First-principles data

compound & space group & method & electrons per atom (filled shells, Sn 5s) & band centre from the Fermi level (filled shells, Sn 5s) [eV] & electrons per atom (filled shells, Sn 5p) & band centre from the Fermi level (filled shells, Sn 5p) [eV] \\
\hline
LaRhSn & C2/m & r²SCAN & 1.4 & -7.98 & 2.7 & -2.90 \\